Calculated properties

crystal	case	functional	remark	thermodynamically stable charge state at E_F = E_VBM of monoclinic HfO2 [e]	defect charge state favoured when the Fermi level sits at the conduction-band minimum of m-HfO2 [e]
W on Hf's site near the interface of monoclinic HfO2(001) on amorphous SiO2	1.1 Å into the monoclinic HfO2 from interface 2, at a site bonded to 7 O	TASK	one site in one model; shallow levels aren't counted; includes a wider rearrangement of the stack	2	-3